Calculated properties

r2SCAN+rVV10 predicts that NiGaSn in F-43m has a magnetic moment of 0.00 μB/atom.
r2SCANh predicts that YMoO3 in Pnma has a magnetic moment of 0.00 μB/atom.